DFT results

Compound, Space group, System, Method, Result
trigonal Al7InN8, "P-3m1, no. 164", -, HSE03, calculated min. direct gap 5.047 eV; 50th-percentile optical transition energy 9.994 eV
orthorhombic In7N2PAs4, "Imm2, no. 44", -, r²SCAN, lattice parameter a 4.091 Å; lattice constant b 4.092 Å; c 39.80 Å; density 5.793 g/cm3; mean NN distance 2.455 Å; shortest bond length from As to its first coordination sphere 2.595 Å
monoclinic C14H8S6, "P2_1/c, no. 14", under 3 GPa pressure, r2SCAN+D3(BJ), hole conductivity effective mass (directional harmonic mean) 1.746 m₀
triclinic C10H6Br2AgI4N2, "P-1, no. 2", under 1 GPa pressure, r2SCAN+D3(BJ), mean atomic volume 17.0 Å³/atom
trigonal YZrSbO6, "P-31m, no. 162", -, LDA, average electron effective mass 0.56 m₀
tetragonal LaBi2O4Cl, "P4/mmm, no. 123", (001)-plane biaxial strain: -0.5%, r²SCAN, threshold energy for strong absorption (10 per micrometer) 3.899 eV; optical reflectivity at a wavelength of 589 nm 17.75 %; refractive index at 589 nm 2.456; k (589 nm) 0.015; refractive index at 193 nm 2.582; k (193 nm) 1.734
tetragonal Pd5GaP, "P4/mmm, no. 123", -, PBEsol, density of states within about 0.2 eV of the Fermi energy 0.124 states/eV per atom; Hill shear modulus 74.62 GPa; aggregate Young's modulus Y (VRH) 198.4 GPa; elastic tensor component C11 271.7 GPa; elastic tensor component C12 179.4 GPa; elastic tensor component C13 136.0 GPa
orthorhombic SrLi2Pt, "Cmcm, no. 63", -, r²SCAN, formation energy from the elements -0.50 eV atom⁻¹